Simulation summary

Q: What does r²SCAN give for Cd2 Ge1 O6 Si1 (space group R3, No. 146) (+2.4% uniaxial strain parallel to [0001])?
A: The lowest optical-branch frequency at the BZ center (negative for an imaginary mode) is 111.0 1/cm, the mean electronic dielectric constant ε$_{∞}$ is 4.037, the polarization-averaged long-wavelength refractive index is 2.009 and the optical birefringence (extraordinary minus ordinary) is 0.083.

Task: estimate the PBEsol result for CaNi$_{5}$ intermetallic (space group P6/mmm, No. 191) (in the unit cell of CaZn$_{5}$).
Answer: average DOS within approximately ±0.2 eV of the Fermi level 1.582 states/eV per atom, spin polarization ratio near the Fermi energy -76.32 % and largest on-site spin moment 0.553 μB

Task: estimate the SevenNet-0 (machine-learned potential) result for the lithium ruthenium nitride LiRuN (space group P6$_{3}$mc, No. 186) ((0001) plane strained biaxially by +0.8%).
Answer: lowest optical-branch frequency at the BZ center (negative for an imaginary mode) 28.62 1/cm

Q: What does MACE-MPA-0 (machine-learned potential) give for NbW intermetallic (space group R$\bar{3}$m, No. 166)?
A: The cell volume per atom is 18 Å³/atom.

Task: estimate the PBE result for Si3 Sn1 Ti2 V2 (space group Pm, No. 6).
Answer: ⟨d⟩ from the Sn site to its 9 NNs 2.749 Å

Q: What does PBEsol give for InGaO3 (space group Cm) (+1.2% biaxial strain in the (001) plane)?
A: The unit cell dimension a is 12.67 Å, the lattice parameter b is 3.269 Å, the unit-cell edge length c is 6.010 Å, the ρ is 6.302 g/cm^3, the average distance from each atom to its closest neighbor is 1.945 Å and the minimum first-shell coordination distance d$_{min}$ of In is 2.003 Å.

Q: What does r²SCAN give for the hafnium tungsten carbide HfWC$_{2}$ (space group Pmm2, No. 25) (in the unit cell of TaWC$_{2}$)?
A: The average DOS within approximately ±0.2 eV of the Fermi level is 0.638 states/eV per atom and the ⟨v$_{F}$⟩ is 3.379 10⁵ m/s.

Q: What does PBE+D3(BJ) give for Sn3Ge3Si2 (space group Pmm2) (-1% uniaxial strain along [010])?
A: The cell volume per atom is 27 Å³/atom.